DFT results

r2SCAN gives an O atom (bonded to 2 In and 2 Zn at 1.92 to 2.21 Å) in amorphous In-Zn oxide (In:Zn = 2:1) (defect-free, quenched sample 3) (remark: such values missed their lab check; a learned potential made the glass) a nuclear quadrupole coupling constant C_Q of ¹⁷O of 1.61 MHz and an EFG asymmetry parameter η of 0.88.
HSE06 on r2SCAN geometries predicts that an O atom (bonded to 2 In and 1 Zn; 2.78 Å from the defect) at an O vacancy (charge 0; the missing O was bonded to 2 In and 1 Zn; nearest metals Zn at 1.6 Å, In at 1.7 Å, In at 1.8 Å, In at 3.3 Å and Zn at 3.6 Å) in amorphous indium-zinc oxide (1:2 In:Zn) (remark: such values missed their lab check; a learned potential made the glass) has a nuclear quadrupole coupling constant C_Q of ¹⁷O of 5.79 MHz.